Simulation summary

Task: estimate the ωB97M-V//ωB97X-D3(BJ) result for gaseous Ru(C2H4)(CO)2 (name: dicarbonyl(ethylene)ruthenium).
Answer: C 2p share of the extra electron's orbital in the relaxed anion 51 %, Ru 4d share of the extra electron's orbital in the relaxed anion 28 %, C 2s share of the extra electron's orbital in the relaxed anion 10 % and root-mean-square radius of the extra electron's orbital in the relaxed anion 1.8 Å

Q: What does ωB97M-V//ωB97X-D3(BJ) give for gaseous Ni(CO)2(PMe3) (name: dicarbonyl(trimethylphosphine)nickel)?
A: The C 2p share of the extra electron's orbital in the relaxed anion is 54 %, the O 2p share of the extra electron's orbital in the relaxed anion is 18 %, the P 3p share of the extra electron's orbital in the relaxed anion is 8 %, the share of the extra electron's orbital in the relaxed anion that lies outside the free atoms' occupied shells is 17 % and the root-mean-square radius of the extra electron's orbital in the relaxed anion is 2.5 Å.

Task: estimate the ωB97M-V//ωB97X-D3(BJ) result for gaseous Ir(EtCp)(cod) (name: (1,5-cyclooctadiene)(ethylcyclopentadienyl)iridium) (remark: the ion is at best metastable).
Answer: C 2p share of the extra electron's orbital in the relaxed anion 44 %, Ir 5d share of the extra electron's orbital in the relaxed anion 39 %, Ir 6s share of the extra electron's orbital in the relaxed anion 6 %, share of the extra electron's orbital in the relaxed anion that lies outside the free atoms' occupied shells 6 % and root-mean-square radius of the extra electron's orbital in the relaxed anion 2.2 Å

Q: What does ωB97M-V//ωB97X-D3(BJ) give for gaseous SnCl2(py) (name: dichloro(pyridine)tin)?
A: The C 2p share of the extra electron's orbital in the relaxed anion is 72 %, the N 2p share of the extra electron's orbital in the relaxed anion is 23 % and the root-mean-square radius of the extra electron's orbital in the relaxed anion is 2.0 Å.

Q: What does ωB97M-V//ωB97X-D3(BJ) give for gaseous CClBr (name: bromochloromethylene)?
A: The C 2p share of the extra electron's orbital in the relaxed anion is 75 %, the Cl 3p share of the extra electron's orbital in the relaxed anion is 11 %, the Br 4p share of the extra electron's orbital in the relaxed anion is 10 % and the root-mean-square radius of the extra electron's orbital in the relaxed anion is 1.6 Å.

Q: What does ωB97M-V//ωB97X-D3(BJ) give for gaseous CF2=C=CF2 (name: tetrafluoroallene)?
A: The C 2p share of the extra electron's orbital in the relaxed anion is 76 %, the F 2p share of the extra electron's orbital in the relaxed anion is 20 %, the share of the extra electron's orbital in the relaxed anion that lies outside the free atoms' occupied shells is 4 % and the root-mean-square radius of the extra electron's orbital in the relaxed anion is 1.7 Å.

Task: estimate the ωB97M-V//ωB97X-D3(BJ) result for gaseous CI (name: iodomethylidyne radical).
Answer: C 2p share of the extra electron's orbital in the relaxed anion 84 %, I 5p share of the extra electron's orbital in the relaxed anion 14 % and root-mean-square radius of the extra electron's orbital in the relaxed anion 1.6 Å

Q: What does ωB97M-V//ωB97X-D3(BJ) give for gaseous BMe2(O2CH) (name: (formato)dimethylborane) (remark: the ion is at best metastable)?
A: The C 2p share of the extra electron's orbital in the relaxed anion is 51 %, the O 2p share of the extra electron's orbital in the relaxed anion is 33 %, the C 2s share of the extra electron's orbital in the relaxed anion is 7 %, the H 1s share of the extra electron's orbital in the relaxed anion is 5 % and the root-mean-square radius of the extra electron's orbital in the relaxed anion is 1.6 Å.

Task: estimate the ωB97M-V//ωB97X-D3(BJ) result for gaseous Rh(hfac)(C2H4)2 (name: bis(ethylene)(hexafluoroacetylacetonato)rhodium).
Answer: C 2p share of the extra electron's orbital in the relaxed anion 60 %, O 2p share of the extra electron's orbital in the relaxed anion 30 %, F 2p share of the extra electron's orbital in the relaxed anion 4 %, share of the extra electron's orbital in the relaxed anion that lies outside the free atoms' occupied shells 4 % and root-mean-square radius of the extra electron's orbital in the relaxed anion 2.0 Å

Q: What does ωB97M-V//ωB97X-D3(BJ) give for gaseous ZnCl(acac) (name: (acetylacetonato)chlorozinc)?
A: The C 2p share of the extra electron's orbital in the relaxed anion is 63 %, the O 2p share of the extra electron's orbital in the relaxed anion is 23 %, the H 1s share of the extra electron's orbital in the relaxed anion is 9 %, the share of the extra electron's orbital in the relaxed anion that lies outside the free atoms' occupied shells is 5 % and the root-mean-square radius of the extra electron's orbital in the relaxed anion is 2.1 Å.

Q: What does ωB97M-V//ωB97X-D3(BJ) give for gaseous AlMe(hfac) (name: (hexafluoroacetylacetonato)(methyl)aluminium) (remark: a ground state's spin is unsure)?
A: The C 2p share of the extra electron's orbital in the relaxed anion is 72 %, the O 2p share of the extra electron's orbital in the relaxed anion is 16 %, the F 2p share of the extra electron's orbital in the relaxed anion is 6 %, the share of the extra electron's orbital in the relaxed anion that lies outside the free atoms' occupied shells is 4 % and the root-mean-square radius of the extra electron's orbital in the relaxed anion is 2.0 Å.

Q: What does ωB97M-V//ωB97X-D3(BJ) give for gaseous Mo(C2H4)(CO)3 (name: tricarbonyl(ethylene)molybdenum)?
A: The C 2p share of the extra electron's orbital in the relaxed anion is 50 %, the Mo 4d share of the extra electron's orbital in the relaxed anion is 25 %, the O 2p share of the extra electron's orbital in the relaxed anion is 12 %, the share of the extra electron's orbital in the relaxed anion that lies outside the free atoms' occupied shells is 6 % and the root-mean-square radius of the extra electron's orbital in the relaxed anion is 2.2 Å.